With PBE+D3, we obtain for a neutral vacant Te site in trigonal ordered GaTe0.5Se0.5 (P-3m1, trigonal) (32-atom cell, from the pure elements) (remark: doubtful: it includes the strain energy of another functional's geometry) an energy of formation of 2.12 eV.
Calculations on a neutral vacant Ga site (next to 1 Al, 2 S and 1 Se) in a sheet of Ga5AlSe3S3 (36-atom cell, from the pure elements) with DFT-PBEsol yield an energy of formation of 2.27 eV.